{"compound": "MnCoC2", "space_group": "Pm, no. 6", "method": "PET-OMat-S (machine-learned potential)", "formation energy per atom [eV/atom]": 0.4}